Simulation summary

compound  space group  system  theory  remark  result
α-quartz SiO2  P3221  Ga on Si's site next to P on Si's site, charge -1, spin 1/2, about C1 symmetry, nucleus: O with 1 P at 1.60 Å and 1 Si at 1.61 Å, 1.6 Å from the atom with the most spin  r2SCAN on HSE06 geometries  this charge is never the stable one; in a test radical the isotropic part was over 25% off the all-electron value  isotropic part of the ¹⁷O hyperfine tensor -29.8 MHz; ¹⁷O dipolar hyperfine coupling T (A∥ = a_iso + 2T) -3.96 MHz
HfO2  Pca21  N on O's site, charge 0, spin 1/2, on the O site with 3 Hf at a mean 2.10 Å, about C1 symmetry, nucleus: O with 3 Hf at 2.03 to 2.14 Å, 2.81 Å from the atom with the most spin  DFT-HSE06  the electron may be partly the host's own  isotropic part of the ¹⁷O hyperfine tensor -9.38 MHz; ¹⁷O dipolar hyperfine coupling T (A∥ = a_iso + 2T) -3.99 MHz; ¹⁷O quadrupole coupling constant 1.97 MHz; ηQ 0.73; local spin population from Voronoi analysis 0.022 electrons; s-projected spin magnetization within the atom's PAW sphere 0.001 electrons